First-principles data

GGA-PBEsol run on Pb3Si4C5 [P3m1] finished: average volume per atom = 16.2 Å³ per atom